DFT results

| Crystal | Space group | Case | Functional | Remark | Formation energy [eV atom⁻¹] |
|---|---|---|---|---|---|
| AlGa2InO6 | Cm, monoclinic | - | revPBE | doubtful: it includes the strain energy of another functional's geometry | -1.9 |
| AuGaOS | P3m1 | - | DFT (PBE) | - | -0.4 |
| NbNi4Si4Zr | Cmmm, orthorhombic | - | optB88-vdW | - | -0.6 |
| AuBiAsBr | R3m | - | SevenNet-0+D3(BJ) (machine-learned potential) | - | 0.0 |
| cubic perovskite PbSnO3 | Pm-3m | started as Pm-3m | DFT (PBE) | - | -1.3 |
| Ge2P4Si | P2_1/m, monoclinic | - | DFT-LDA | - | 0.2 |
| BiLiO6W | Imma, orthorhombic | - | DFT (r2SCAN) | - | -1.6 |
| GeSc2Se2Te2 | I-4m2 | - | SevenNet-0 (machine-learned potential) | - | -1.0 |